Si diffusion along the Σ19 (116)[1-10] symmetric tilt grain boundary in bcc W | RPBE (remark: the same calculation in r2SCAN missed its lab check) | segregation energy relative to the most stable site in bulk W (negative = favourable): -2.05 eV